Computed values

crystal	space group	case	theory	strain energy [meV/atom]	average in-plane stress (tensile positive) [GPa]
ZnSiN₂	R3m	-4.5% biaxial strain in the (0001) plane, other dimensions held	SevenNet-l3i5+D3(BJ) (machine-learned potential)	66.08	-24.20
NaTlO₂	R3̄m	-3% biaxial strain in the (0001) plane	GGA-PBEsol	17.35	-6.925